r2SCAN gives BiO12Sb5W (P1) an E_form of -1.57 eV atom⁻¹. r2SCAN predicts that N2VW (P-6) has an E_form of -0.84 eV atom⁻¹. r2SCAN gives Cd8SeTe7 (P-4m2) an E_form of -0.59 eV atom⁻¹. PBEsol gives As2In5PSb2 (R3m) an E_form of -0.11 eV atom⁻¹. r2SCAN gives NbSiTa (Fmmm) an E_form of -0.62 eV atom⁻¹. r2SCAN gives AgBa2O4Sc (P4/mmm) an E_form of -2.72 eV atom⁻¹. SG4 gives HfNSc2 (Immm) an E_form of -0.96 eV atom⁻¹. HSE06 gives Cd3S2Se (Cmc2_1) an E_form of -0.78 eV atom⁻¹. r2SCAN predicts that N4Nb2TaTi (P3m1) has an E_form of -1.40 eV atom⁻¹. SevenNet-l3i5 (machine-learned potential) predicts that CdMg2N2 (C2/m) has an E_form of -0.32 eV atom⁻¹. HSE06 predicts that NiNbTe (P3m1) (remark: doubtful: it includes the strain energy of another functional's geometry) has an E_form of 0.06 eV atom⁻¹. RPA@r²SCAN predicts that L12 trinickel silicide has an E_form of -0.38 eV atom⁻¹. Measurements on Ni3Si (Pm-3m) find a formation enthalpy of -149.1 kJ/mol (298 K). optB86b-vdW predicts that Cd2HgSe6Zn3 (P3m1) has an E_form of -0.52 eV atom⁻¹. LDA gives GaIn3N4 (P-43m) (remark: doubtful: it includes the strain energy of another functional's geometry) an E_form of -0.27 eV atom⁻¹. r2SCAN gives AuNNiSr2 (P4/mmm) an E_form of -0.68 eV atom⁻¹. LAK predicts that MgAgSb (magnesium silver antimonide) (P6_3mc) (remark: doubtful: it includes the strain energy of another functional's geometry) has an E_form of -0.06 eV atom⁻¹.